Calculated properties

Li2Pt3S4 (Immm)
functional: DFT-r2SCAN
formation energy from the elements: -0.82 eV/atom

monoclinic TaNF (Cc, No. 9)
functional: DFT-r2SCAN
magnetization M: 0.00 μ_B/atom